When the Zr<sub>Y</sub> defect in orthorhombic Y<sub>2</sub>Rh<sub>3</sub>PdGa<sub>4</sub> (C222, #21) (1 in 6) is calculated with HSE06 hybrid DFT, the density of states within about 0.4 eV of the Fermi energy is 0.412 states/eV per atom. We ran r²SCAN+D3(BJ) on a two-dimensional (2D) nanosheet of orthorhombic OsOCl<sub>2</sub> (Immm, #71) (3 layers) (remark: doubtful) and found that its work function Φ is 5.18 eV.